Relaxed structures from a DFT study of atomic N adsorbed on Rh(111) precovered with 6.0 Cl per nm²

They can include metastable forms and reference structures, such as a clean host or a free molecule. Learned potentials proposed many of the starting structures, and made any amorphous part.

A slab (Cl6NRh64), relaxed in rev-vdW-DF2 with the first 32 atoms held:
71
Lattice="10.7803 0 0 -5.3901 9.336 0 0 0 22.5" pbc="T T F"
Rh 0 1.556 6
Rh 2.695 1.556 6
Rh 5.39 1.556 6
Rh 8.085 1.556 6
Rh -1.347 3.89 6
Rh 1.347 3.89 6
Rh 4.043 3.89 6
Rh 6.738 3.89 6
Rh -2.695 6.224 6
Rh 0 6.224 6
Rh 2.695 6.224 6
Rh 5.39 6.224 6
Rh -4.043 8.558 6
Rh -1.348 8.558 6
Rh 1.348 8.558 6
Rh 4.043 8.558 6
Rh 1.347 0.778 8.2
Rh 4.043 0.778 8.2
Rh 6.738 0.778 8.2
Rh 9.433 0.778 8.2
Rh 0 3.112 8.2
Rh 2.695 3.112 8.2
Rh 5.39 3.112 8.2
Rh 8.085 3.112 8.2
Rh -1.347 5.446 8.2
Rh 1.347 5.446 8.2
Rh 4.043 5.446 8.2
Rh 6.738 5.446 8.2
Rh -2.695 7.78 8.2
Rh 0 7.78 8.2
Rh 2.695 7.78 8.2
Rh 5.39 7.78 8.2
Rh -0.001 0.011 10.369
Rh 2.679 0.002 10.379
Rh 5.4 0 10.371
Rh 1.349 2.314 10.384
Rh 4.038 2.34 10.373
Rh 6.731 2.321 10.403
Rh -1.349 2.356 10.384
Rh 0 4.657 10.355
Rh 2.711 4.661 10.403
Rh 5.387 4.681 10.367
Rh 8.071 4.662 10.361
Rh -4.032 7 10.359
Rh -1.346 7.019 10.37
Rh 1.336 6.986 10.372
Rh 4.035 7.009 10.36
Rh 2.705 9.333 10.384
Rh 5.422 1.523 12.54
Rh -1.402 3.91 12.523
Rh -2.7 6.24 12.521
Rh -0.001 6.222 12.54
Rh 5.395 6.23 12.518
Rh -4.026 8.527 12.528
Rh -1.349 8.546 12.532
Rh 4.042 8.569 12.515
Rh 2.705 1.553 12.631
Rh 8.069 1.567 12.561
Rh 4.082 3.948 12.562
Rh 6.722 3.898 12.556
Rh 1.366 3.959 12.585
Rh 2.662 6.218 12.581
Rh 1.349 8.542 12.556
Rh -0.043 1.578 12.676
N 1.373 2.435 13.659
Cl -1.42 5.475 14.424
Cl 5.56 7.722 14.43
Cl 4.192 0.587 14.48
Cl 9.167 1.509 14.627
Cl 5.428 3.897 14.556
Cl 2 7.407 14.553

A slab (Cl6NRh64), relaxed in rev-vdW-DF2 with the first 32 atoms held:
71
Lattice="10.7803 0 0 -5.3901 9.336 0 0 0 22.5" pbc="T T F"
Rh 0 1.556 6
Rh 2.695 1.556 6
Rh 5.39 1.556 6
Rh 8.085 1.556 6
Rh -1.347 3.89 6
Rh 1.347 3.89 6
Rh 4.043 3.89 6
Rh 6.738 3.89 6
Rh -2.695 6.224 6
Rh 0 6.224 6
Rh 2.695 6.224 6
Rh 5.39 6.224 6
Rh -4.043 8.558 6
Rh -1.348 8.558 6
Rh 1.348 8.558 6
Rh 4.043 8.558 6
Rh 1.347 0.778 8.2
Rh 4.043 0.778 8.2
Rh 6.738 0.778 8.2
Rh 9.433 0.778 8.2
Rh 0 3.112 8.2
Rh 2.695 3.112 8.2
Rh 5.39 3.112 8.2
Rh 8.085 3.112 8.2
Rh -1.347 5.446 8.2
Rh 1.347 5.446 8.2
Rh 4.043 5.446 8.2
Rh 6.738 5.446 8.2
Rh -2.695 7.78 8.2
Rh 0 7.78 8.2
Rh 2.695 7.78 8.2
Rh 5.39 7.78 8.2
Rh -0.003 0.018 10.381
Rh 5.392 0.011 10.372
Rh 1.359 2.328 10.364
Rh 6.717 2.329 10.405
Rh 9.429 2.321 10.356
Rh 4.042 2.352 10.369
Rh -2.686 4.652 10.369
Rh -0.005 4.681 10.367
Rh 2.68 4.668 10.364
Rh 5.394 4.682 10.386
Rh -1.358 7.003 10.375
Rh 1.363 7.004 10.383
Rh 4.042 7.008 10.366
Rh 6.731 7 10.36
Rh -2.691 9.321 10.403
Rh 2.691 9.317 10.382
Rh 0.045 1.566 12.526
Rh -1.354 3.877 12.531
Rh 1.343 3.901 12.516
Rh 4.025 3.911 12.547
Rh -0.008 6.208 12.529
Rh 2.684 6.178 12.541
Rh 5.396 6.236 12.518
Rh -1.382 8.524 12.539
Rh -4.02 8.574 12.549
Rh 2.706 1.553 12.551
Rh 5.341 1.623 12.568
Rh 8.059 1.624 12.587
Rh 6.755 3.885 12.579
Rh -2.694 6.197 12.556
Rh 1.327 8.554 12.639
Rh 4.057 8.572 12.638
N 8.065 0.098 13.653
Cl 0.038 3.082 14.419
Cl 3.438 5.135 14.543
Cl -0.14 7.573 14.472
Cl 5.57 7.975 14.502
Cl 3.994 1.492 14.556
Cl 7.431 5.026 14.558

A slab (Cl6NRh64), relaxed in rev-vdW-DF2 with the first 32 atoms held:
71
Lattice="10.7803 0 0 -5.3901 9.336 0 0 0 22.5" pbc="T T F"
Rh 0 1.556 6
Rh 2.695 1.556 6
Rh 5.39 1.556 6
Rh 8.085 1.556 6
Rh -1.347 3.89 6
Rh 1.347 3.89 6
Rh 4.043 3.89 6
Rh 6.738 3.89 6
Rh -2.695 6.224 6
Rh 0 6.224 6
Rh 2.695 6.224 6
Rh 5.39 6.224 6
Rh -4.043 8.558 6
Rh -1.348 8.558 6
Rh 1.348 8.558 6
Rh 4.043 8.558 6
Rh 1.347 0.778 8.2
Rh 4.043 0.778 8.2
Rh 6.738 0.778 8.2
Rh 9.433 0.778 8.2
Rh 0 3.112 8.2
Rh 2.695 3.112 8.2
Rh 5.39 3.112 8.2
Rh 8.085 3.112 8.2
Rh -1.347 5.446 8.2
Rh 1.347 5.446 8.2
Rh 4.043 5.446 8.2
Rh 6.738 5.446 8.2
Rh -2.695 7.78 8.2
Rh 0 7.78 8.2
Rh 2.695 7.78 8.2
Rh 5.39 7.78 8.2
Rh 5.396 0.016 10.383
Rh 8.066 0.006 10.388
Rh -1.335 2.317 10.381
Rh 1.344 2.344 10.36
Rh 4.028 2.324 10.361
Rh 6.743 2.33 10.367
Rh -0.018 4.673 10.376
Rh 2.705 4.661 10.361
Rh 5.395 4.672 10.36
Rh 8.071 4.661 10.387
Rh -4.049 7.018 10.374
Rh -1.343 6.987 10.399
Rh 1.354 7.008 10.373
Rh 4.03 6.989 10.401
Rh -2.684 9.323 10.37
Rh 5.381 9.334 10.354
Rh 0.031 1.584 12.521
Rh 2.698 1.562 12.523
Rh 5.341 1.567 12.526
Rh 1.353 3.878 12.52
Rh 4.033 3.89 12.527
Rh 6.734 3.894 12.521
Rh -0.032 6.206 12.542
Rh 2.726 6.178 12.546
Rh -4.045 8.557 12.539
Rh -1.346 8.557 12.541
Rh -1.345 3.898 12.551
Rh -2.705 6.241 12.572
Rh 5.391 6.254 12.587
Rh 4.083 8.51 12.585
Rh 8.117 1.588 12.667
Rh 1.319 8.557 12.669
N 2.779 9.283 13.664
Cl 1.389 0.845 14.426
Cl 5.217 3.054 14.428
Cl 1.427 5.33 14.421
Cl 8.82 3.004 14.622
Cl 6.764 6.274 14.56
Cl -0.278 8.421 14.622

A slab (Cl6NRh64), relaxed in rev-vdW-DF2 with the first 32 atoms held:
71
Lattice="10.7803 0 0 -5.3901 9.336 0 0 0 22.5" pbc="T T F"
Rh 0 1.556 6
Rh 2.695 1.556 6
Rh 5.39 1.556 6
Rh 8.085 1.556 6
Rh -1.347 3.89 6
Rh 1.347 3.89 6
Rh 4.043 3.89 6
Rh 6.738 3.89 6
Rh -2.695 6.224 6
Rh 0 6.224 6
Rh 2.695 6.224 6
Rh 5.39 6.224 6
Rh -4.043 8.558 6
Rh -1.348 8.558 6
Rh 1.348 8.558 6
Rh 4.043 8.558 6
Rh 1.347 0.778 8.2
Rh 4.043 0.778 8.2
Rh 6.738 0.778 8.2
Rh 9.433 0.778 8.2
Rh 0 3.112 8.2
Rh 2.695 3.112 8.2
Rh 5.39 3.112 8.2
Rh 8.085 3.112 8.2
Rh -1.347 5.446 8.2
Rh 1.347 5.446 8.2
Rh 4.043 5.446 8.2
Rh 6.738 5.446 8.2
Rh -2.695 7.78 8.2
Rh 0 7.78 8.2
Rh 2.695 7.78 8.2
Rh 5.39 7.78 8.2
Rh 0.01 0.007 10.358
Rh 5.386 0.016 10.384
Rh 1.358 2.347 10.385
Rh 4.033 2.328 10.363
Rh 6.735 2.329 10.361
Rh -1.352 2.352 10.407
Rh -0.008 4.661 10.373
Rh 2.701 4.652 10.378
Rh 5.382 4.684 10.361
Rh 8.07 4.661 10.366
Rh -4.032 6.997 10.362
Rh -1.334 7.005 10.401
Rh 1.338 7.013 10.376
Rh 4.024 7 10.367
Rh -2.711 9.33 10.385
Rh 2.711 9.335 10.37
Rh 5.377 1.558 12.521
Rh 4.059 3.923 12.523
Rh 6.725 3.901 12.519
Rh 2.701 6.233 12.531
Rh 5.374 6.217 12.523
Rh 0.008 6.269 12.537
Rh -4.032 8.508 12.522
Rh 4.044 8.564 12.532
Rh -0.074 1.54 12.591
Rh 8.102 1.534 12.58
Rh -1.427 3.897 12.567
Rh 1.342 3.904 12.639
Rh -2.691 6.208 12.55
Rh -1.35 8.542 12.564
Rh 1.36 8.573 12.559
Rh 2.699 1.513 12.672
N 1.248 2.304 13.658
Cl 5.343 3.278 14.428
Cl 5.392 7.71 14.419
Cl 1.426 5.682 14.472
Cl 3.516 0.164 14.633
Cl 7.397 0.372 14.559
Cl -2.049 5.093 14.559
